Q: What does DFT (r2SCAN) give for N substituting for O near the a-HfO₂/a-InGa₃Zn₂O₈ interface (mixed Ga/In coordination (2 Ga, 1 In), 6.4 Å inside a-InGa₃Zn₂O₈ from interface 1) (remark: one site in one model; shallow levels aren't counted)?
A: The stable charge with the Fermi level at the VBM of amorphous InGa3Zn2O8 is 1 e and the stable charge with the Fermi level at the CBM of amorphous InGa3Zn2O8 is -1 e.